Task: estimate the RPBE result for a single In adatom on Ni(111) (remark: the same calculation in r2SCAN+rVV10 missed its lab check on barriers).
Answer: hopping barrier along the easiest diffusion direction 0.027 eV

Q: What does PBEsol ΔSCF on HSE06 geometries give for an O atom (bonded to 2 Si at 1.61 to 1.70 Å with an angle of 160°; 1.7 Å from the defect's centre; at the Si/SiO2 interface at the channel's lower face) at a Si dangling bond (backed by two Si and one O) (charge -1; 0.1 Å into the Si from the Si/SiO2 interface at the channel's lower face) in a stack of ZrO<sub>2</sub> on SiO<sub>2</sub>/Si(001) (remark: atoms' shifts narrowly missed their lab check; one small model of the interface)?
A: The change in the same atom's O 1s binding energy on introducing the defect is -0.90 eV, the O 1s chemical shift due to initial-state effects, relative to the same atom in the defect-free system is -0.67 eV and the screening part of the defect-induced O 1s core-level shift (same atom, with vs. without the defect) is -0.23 eV.

Task: estimate the HSE result for P<sub>i</sub> in sinoite (disilicon dinitride oxide) (in the most stable geometry along its diffusion pathway) (remark: not checked against measurements).
Answer: P<sub>min</sub> (q = +1, E<sub>F</sub> at VBM), lowest principal value of the elastic dipole tensor P<sub>ij</sub> (P > 0 for expansion) -0.3 eV, second-largest principal value of the elastic dipole tensor P<sub>ij</sub> at q = +1 with the Fermi level at the valence band edge (positive sign for expansion) 3.3 eV and largest principal value of the elastic dipole tensor in charge state +1 with the Fermi level at the VBM (positive for lattice expansion) 9.4 eV

Task: estimate the HSE result for the Mg<sub>Al</sub>–Y<sub>Al</sub> center in aluminum nitride (charge +1, spin 1, about C1 symmetry, nucleus: Al with 4 N at 1.86 to 1.90 Å, 3.31 Å from the atom with the most spin) (remark: the isotropic part lacks core polarization).
Answer: smallest-magnitude principal value of the ²⁷Al hyperfine tensor -13.7 MHz, intermediate-magnitude principal component of A(²⁷Al) -14.9 MHz and ²⁷Al principal hyperfine constant A<sub>ii</sub> (largest in magnitude) -15.4 MHz

Q: What does r2SCAN+rVV10 give for Hf<sub>0.5</sub>Zr<sub>0.5</sub>O<sub>2</sub> + 6.25 at.% Ca + 12.5 at.% Ta (cation basis), orthorhombic Pbca, antipolar (0 GPa, Hf<sub>13</sub>Zr<sub>13</sub>Ta<sub>4</sub>Ca<sub>2</sub>O<sub>64</sub> quasirandom supercell, single configuration) (remark: not checked against measurements)?
A: The shortest pseudocubic lattice parameter is 5.008 Å, the second-longest pseudocubic lattice parameter is 5.068 Å and the longest pseudocubic axis is 5.238 Å.

Task: estimate the B3LYP-D4/C-PCM result for the third transition state in the aqueous cleavage of the Si-N bond of SiH(OH)2-NHSiH3 (a cluster model of silicon nitride) by HF2⁻ with NH4⁺ (3 further explicit waters, etchant at 1 mol/L, its parts already together, associative path; at this point: Si-N breaks).
Answer: Si–N distance to the leaving group 2.458 Å and magnitude of the unstable-mode frequency 132 cm-1

Task: estimate the HSE result for the Al<sub>Si</sub>–Al<sub>Si</sub> center in hafnon (hafnium orthosilicate) (charge -1, spin 1/2, about Cs symmetry, nucleus: Hf with 8 O at 2.07 to 2.32 Å, 2.19 Å from the atom with the most spin) (remark: this charge is never the stable one; the isotropic part lacks core polarization).
Answer: isotropic hyperfine coupling constant of ¹⁷⁷Hf -15.4 MHz and dipolar ¹⁷⁷Hf hyperfine coupling constant T (A∥ = a<sub>iso</sub> + 2T) -0.75 MHz

Task: estimate the RPBE//rev-vdW-DF2 result for the surface reaction between WO<sub>2</sub>Cl<sub>2</sub>* and AlH<sub>2</sub>* giving AlH<sub>2</sub>Cl* and WO<sub>2</sub>Cl* on tungsten (110) (remark: a pose with a barely broken bond is lower; an earlier saddle may be higher).
Answer: activation barrier with respect to the separately adsorbed reactants 0.00 eV

Task: estimate the ωB97M-V/C-PCM//B3LYP-D4 result for the Si-N bond-breaking reaction in wet etching of silicon nitride by aqueous F⁻ (cluster model Si(NH<sub>2</sub>)<sub>3</sub>-NH<sub>2</sub>) (no additional explicit H2O molecules, 1 mol/L etchant, associative route) (remark: this method missed its lab check; with so few waters the barrier may be far off; ωB97M-V's Si-N barriers are far below those from measured etch rates).
Answer: Gibbs free energy barrier at 25 °C (largest rise from the reactants or any preceding minimum) 99.2 kJ mol⁻¹ and log10 of the reaction rate per bond in 1/s from the Eyring equation at 25 °C with 1 M etchant -4.6

Task: estimate the rev-vdW-DF2 result for the reaction MoH2Cp2* → MoHCp2* + H* on Mo/Si-terminated tetragonal MoSi2(110).
Answer: Mo-H bond length in the transition state (breaking bond) 2.90 Å, imaginary frequency of the transition state (magnitude, rigid slab) 193 cm-1, net Bader charge on the adsorbate in the activated complex -0.64 e and ZPE correction to E<sub>a</sub>,fwd -0.04 eV

Q: What does optB88-vdW//rev-vdW-DF2 give for the reaction Ir(acac)(CO)2* → Ir(acac)(CO)* + CO* on Ir(111) precovered with 5.6 CO per nm² (1.61 nm² cell, acac: acetylacetonate) (remark: the same calculation in rev-vdW-DF2 missed its lab check on clean surfaces' barriers)?
A: The E<sub>a</sub> from the adsorbed reactant is 0.60 eV, the transition-state level on the energy profile, with the gas-phase reactant as zero is -1.56 eV and the transition-state destabilisation relative to the clean surface, both energies referenced to the gas (positive = less stable) is 0.99 eV.

Q: What does r2SCAN on r2SCAN+rVV10 geometries give for an F atom (in F5W; bonded to W, and to Al of the surface; F-W 2.00 Å, F-surface Al 1.99 Å) of reacted WF6 (split into F5W (on Al and O) and F (on Al)) on bare a-Al<sub>2</sub>O<sub>3</sub> surface (0.90 nm⁻² coverage) (remark: one small patch, and a learned potential made the glass; other products may be lower)?
A: The initial-state Bader charge of F (no core hole) is -0.71 e.

Q: What does LC-ωPBE-D3(BJ)/SMD//B3LYP-D4 give for the silicon nitride wet-etch step in which water, aided by H<sub>3</sub>PO<sub>4</sub>, cleaves the Si–N bond of SiF<sub>2</sub>-NH in the ring cluster model SiF<sub>2</sub>NH(SiH<sub>2</sub>NH)<sub>3</sub> in aqueous solution (3 added explicit waters, c(etchant) = 1 mol/L, along the associative path) (remark: this method missed its lab check; the change with temperature is unreliable; ωB97M-V's Si-N barriers are far below those from measured etch rates)?
A: The log10 of the reaction rate per bond in 1/s from the Eyring equation at 80 °C with 1 M etchant is 1.2 and the log10 of the reaction rate per bond in 1/s from the Eyring equation at 160 °C with 1 M etchant is 3.4.

Q: What does r2SCAN molecular dynamics give for the recoil ejection of HfCl from the surface of hydroxylated monoclinic HfO2(001), with 7.6 bridging OH per nm², then modified (OH replaced by Cl: 5.7 per nm²) (13.77 eV recoil along the outward surface normal applied to HfCl as a unit, bridging ligands included, 4 Hf-O, 1 Hf-Cl and 1 Cl-Hf surface bonds, Hf 2.52 Å beneath the topmost atom, 1.06 nm² supercell, T = 0 K, single MD trajectory, fragment taken as the kicked atoms with any ligands carried along, less any that detached) (remark: may be off, as the trajectory didn't conserve energy well)?
A: The kinetic energy of the departing fragment along the surface normal at t = 247.3 fs is 0.16 eV, the kinetic energy of the departing fragment along the surface normal at t = 414.84 fs is 0.36 eV and the kinetic energy of the departing fragment along the surface normal at t = 575.34 fs is 0.04 eV.

Task: estimate the PBEsol ΔSCF on r2SCAN+rVV10 geometries result for an N atom (bonded to C and N) of intact adsorbed 1,2,4-triazole on amorphous SiO2 with 4.1 F per nm² (coverage 0.69 per nm²) (remark: its lab check passed, but had no case like this; one small patch, and a learned potential made the glass; the surface is metastable, as it has a lower form).
Answer: E<sub>B</sub>(N 1s) (adsorbate-free surface E<sub>vac</sub> = 0, calibrated to one experimental line) 406.77 eV

Q: What does G0W0@ωB97X-D3(BJ)//ωB97X-D3(BJ) give for gaseous BCl(OtBu) (name: (tert-butoxo)chloroboron) (remark: not checked against measurements)?
A: The BE of occupied level 19 (levels counted from the highest, degeneracies grouped) is 25.7 eV and the BE of occupied level 20 (levels counted from the highest, degeneracies grouped) is 32.1 eV.

Task: estimate the LAK on r2SCAN geometries result for an In atom (neighbours O at 2.06, 2.14, 2.17, 2.25, 2.27 and 2.37 Å; nearest metal Zn at 2.96 Å; 5.86 Å from the defect) at an O vacancy holding one H (charge 0; as H on metal; the missing O was bonded to 3 Ga; nearest metals Ga at 1.7 Å, Ga at 1.9 Å, Ga at 2.2 Å, Ga at 3.0 Å and Zn at 3.4 Å) in amorphous InGaZnO<sub>4</sub> cooled from the melt at 3 K/ps (remark: a learned potential made the glass; this form is never the stable one in HSE06).
Answer: integrated s spin density within the atom's PAW sphere 0.001 electrons, p-electron spin moment of the atom within its PAW sphere 0.002 electrons and local d spin magnetization in the PAW sphere 0.001 electrons

Q: What does LAK on r2SCAN geometries give for an O atom (bonded to 4 In at 2.11 to 2.32 Å) in In<sub>2</sub>O<sub>3</sub> with an amorphous structure (melt-quench model no. 5, without defects) (remark: such values missed their lab check; a learned potential made the glass)?
A: The ¹⁷O quadrupolar coupling constant C_Q is 2.77 MHz.

Q: What does r2SCAN+rVV10 give for the etch step (*N)2SiF2 + HF(g) + NH3(g) → (*N)SiF3 + *NH + NH3(g) (HF breaking the Si-N back bond, with NH3 as the proton's relay; once the site has reacted with 1 HF; the site also has a dative bond to *NH2) on (0001)-oriented β-Si<sub>3</sub>N<sub>4</sub> capped with F and NH at respective areal densities of 6.0 and 6.0 per nm² (lateral cell size: 1.50 nm²) (remark: so low a frequency is only rough)?
A: The lower bound for the imaginary wavenumber at the transition state is 64 cm-1.

Task: estimate the DD-PBE0 on HSE06 geometries result for C on O's site next to Si on Zr's site in monoclinic ZrO2 (P21/c) (charge -1, spin 1/2, on the O site with 4 Zr at a mean 2.21 Å, about C1 symmetry, nucleus: Si with 3 O at 1.66 to 1.73 Å and 1 C at 1.86 Å, part of the defect, 1.86 Å from the atom with the most spin) (remark: this charge is never the stable one; the isotropic part lacks core polarization).
Answer: isotropic part of the ²⁹Si hyperfine tensor 43.7 MHz and anisotropic ²⁹Si hyperfine constant b (A∥ = a + 2b) -1.40 MHz

Task: estimate the PBEsol on r2SCAN+rVV10 geometries result for the TiN/o-Hf<sub>0.5</sub>Zr<sub>0.5</sub>O<sub>2</sub>/TiN stack in short circuit ((001)-oriented Pca2_1 film, N-terminated (111) electrodes) (8 cation planes thick, ordered alloy, rock-salt TiN strained to fit the film, abrupt single-domain model, polarization counted from cubic fluorite, with 1 O removed for each outermost cation at its top interface, polarized toward the top interface) (remark: not checked against measurements; an electrode reconstructed; an electrode reconstructed in the reference capacitor; includes any change in the interface's reconstruction).
Answer: ΔE vs. stoichiometric interface (ref. O<sub>2</sub>, 0 K, no correction) 2.45 eV per O removed

Q: What does r²SCAN give for W at the coincidence interface of Cu(111) with Ta-terminated trigonal Ta2N(0001) (substituting on the most open Cu site, one solute atom per 0.72 nm², matched at 13:9 surface cells, rotated by 13.9°, Ta2N strained by -1.2% and -1.2%) (remark: not checked against measurements; an idealized interface, with no sites tried inside the Ta2N)?
A: The segregation energy from substitutional solution in bulk copper (negative when the solute is bound) is -1.06 eV.

Q: What does r2SCAN-D4//rev-vdW-DF2 give for the sublimation Cd2(C12H28NP2Se2)2(Me)2(s) → Cd2(C12H28NP2Se2)2(Me)2(g) (C12H28NP2Se2 has SMILES CC(C)P(=[Se])(N=P([Se-])(C(C)C)C(C)C)C(C)C) (P-1 molecular crystal with 1 formula unit in the primitive unit cell) (remark: the same calculation in rev-vdW-DF2 missed its lab check on differences between like compounds)?
A: The static sublimation energy without vibrational contributions is 215.0 kJ mol⁻¹, the enthalpy of sublimation at 298 K is 212.0 kJ mol⁻¹ and the D4 dispersion correction to the static sublimation energy is 144.4 kJ mol⁻¹.

Task: estimate the GGA-PBEsol result for layered hexagonal phase of GaN with a lutetium cation fraction of 33.3%, constrained to stay flat (+3% biaxial strain relative to the wurtzite phase's (0001) plane, one Ga<sub>32</sub>Lu<sub>16</sub>N<sub>48</sub> SQS cell) (remark: not checked against measurements).
Answer: energy relative to the wurtzite film 194.2 meV per formula unit

Q: What does r²SCAN give for an In atom (bonded to 5 O; 2.66 Å from the defect) at an O vacancy with one H 4.4 Å away (charge +1; as H on metal; the missing O was bonded to 1 In and 2 Ga; the metals nearest to the vacant site are Ga at 2.1 Å, Ga at 2.5 Å, In at 2.7 Å, In at 3.1 Å and Ga at 3.2 Å) in amorphous In-Ga oxide (In:Ga = 2:1) (remark: such values missed their lab check, which had only other elements; a learned potential made the glass)?
A: The quadrupole coupling constant C_Q of ¹¹⁵In is 192 MHz and the quadrupole asymmetry parameter η is 0.73.

Task: estimate the r2SCAN+rVV10 result for the reaction N2H4(g) + H* → N2H3* + H2(g) (exchange with a surface group; the molecule's H atom bonds to the surface group's H atom, and the rest of the molecule stays on the surface) at a surface Ga atom on (11-20) face of GaN, otherwise bare (computational cell spanning 1.14 nm^2) (remark: its k-points omit Γ, so the gap may be too wide).
Answer: E<sub>HOMO</sub> − E<sub>vac</sub> of the slab before the reaction step -5.73 eV, E<sub>LUMO</sub> − E<sub>vac</sub> of the slab before reaction -3.07 eV and vacuum-referenced highest occupied level of the reacted slab once any volatile product has desorbed -5.59 eV

Q: What does PBE0-D3(BJ)//ωB97X-D3(BJ) give for RuH<sub>2</sub>(PF<sub>3</sub>)<sub>3</sub> + CH<sub>3</sub>CH<sub>2</sub>I → RuH<sub>2</sub>(C<sub>2</sub>H<sub>5</sub>)I(PF<sub>3</sub>)<sub>3</sub> (gas phase, oxidative addition) (remark: the same calculation in ωB97M-V missed its lab check on activation energies; backside and radical paths weren't searched)?
A: The activation enthalpy at 298 K relative to the separated reactants on the singlet surface is 62.4 kJ mol⁻¹.

Task: estimate the r²SCAN result for a Ga atom (neighbours O at 1.84, 1.85, 1.90 and 1.92 Å; nearest metal Ga at 2.95 Å; 1.72 Å from the defect) at an O vacancy (charge +2; the missing O was bonded to 3 Ga; nearest metals Ga at 1.7 Å, Ga at 2.1 Å, Ga at 2.8 Å, Ga at 3.1 Å and Ga at 3.6 Å) in amorphous Ga2O3 (remark: not checked against measurements; a learned potential made the glass; includes a lasting rearrangement of the glass; without the cell's charged background, about 0.2 eV higher per unit of positive charge; with the core hole its sign may differ).
Answer: initial-state Ga 1s binding energy relative to the average for gallium in the defect-free film 1.24 eV and initial-state ΔBE(Ga 1s) vs. the same atom without the defect 0.91 eV

Task: estimate the GGA-PBEsol result for a single Zn adatom at an A step (with a square microfacet) of Rh(111).
Answer: adsorption energy difference between the foot of the step and the terrace (step minus terrace, negative if the step is favored) -0.909 eV

Q: What does ωB97M-V//ωB97X-D3(BJ) give for the reactant complex (RC) for the ligand-exchange reaction IrH(CO)<sub>4</sub> + Zn(C<sub>2</sub>H<sub>5</sub>)<sub>2</sub> → Ir(C<sub>2</sub>H<sub>5</sub>)(CO)<sub>4</sub> + ZnH(C<sub>2</sub>H<sub>5</sub>) in the gas phase (singlet spin state) (remark: not checked against measurements)?
A: The enthalpy at 298 K with respect to the infinitely separated reactants is -18.2 kJ mol⁻¹.

Q: What does HSE give for the B<sub>Si</sub>–Be<sub>Si</sub> center in 4H-silicon carbide (4H polytype, charge 0, spin 1/2, on the hexagonal site of Si and the hexagonal site of Si, about C1 symmetry, nucleus: Si with 4 C at 1.87 to 1.90 Å, 1.87 Å from the atom with the most spin) (remark: the cell is far too small for this state; the isotropic part lacks core polarization)?
A: The eigenvalue of A(²⁹Si) closest to zero is 10.0 MHz, the ²⁹Si principal hyperfine coupling constant (intermediate in magnitude) is 11.6 MHz and the largest-magnitude principal component of A(²⁹Si) is 11.9 MHz.

Task: estimate the rev-vdW-DF2 result for Si adatom on freestanding monolayer 1T-SnS<sub>2</sub> (remark: at one charge the adatom has sunk in, nearly as a split interstitial; the same atoms are lower as another defect; such values missed their lab check).
Answer: (+2/+1) CTL above the VBM -0.36 eV, (+2/+1) CTL below the CBM 1.84 eV, ε(+2/+1) vs. vacuum -7.30 eV, (+1/0) CTL above the VBM 1.60 eV, (+1/0) CTL below the CBM -0.12 eV and ε(+1/0) vs. vacuum -5.34 eV